{"compound": "aqueous cleavage of the Si-O bond of SiF-O at a corner of the cage Si4O6, whose other corners bear H (a cluster model of SiO2) by HF2⁻", "system": "extra explicit waters: 3, etchant: 1 M, mechanism: associative", "method": "ωB97M-V/SMD//B3LYP-D4", "remark": "this method missed its lab check; the change with temperature is unreliable", "overall free-energy barrier ΔG‡ (80 °C, largest climb from the reactants or any earlier minimum) [kJ/mol]": 43.6, "base-10 logarithm of the per-bond Eyring rate in s⁻¹ at 80 °C and an etchant concentration of 1 mol L⁻¹": 6.4}
{"compound": "a shorted capacitor of polar (Pca21) Hf0.5Zr0.5O2 (001) between Si-ended CoSi2(001) electrodes", "system": "4 cation planes thick, ordered alloy, fluorite-type CoSi2 strained to fit the film, abrupt single-domain model, polarization counted from cubic fluorite, planes counted from the interface that the polarization points away from", "method": "r2SCAN+rVV10", "remark": "not checked against measurements; the electrode is strained by up to 5.1%", "mean QTAIM charge of the cations in cation plane 1 [e]": 2.58, "mean QTAIM charge of the cations in cation plane 2 [e]": 2.67, "mean QTAIM charge of the cations in cation plane 3 [e]": 2.66, "mean QTAIM charge of the cations in cation plane 4 [e]": 2.30}